| Compound | Symmetry | Theory | Remark | Formation energy from the elements [eV atom⁻¹] |
|---|---|---|---|---|
| V₄N | Cmmm, orthorhombic | hybrid DFT (HSE06) | doubtful: it includes the strain energy of another functional's geometry | -0.66 |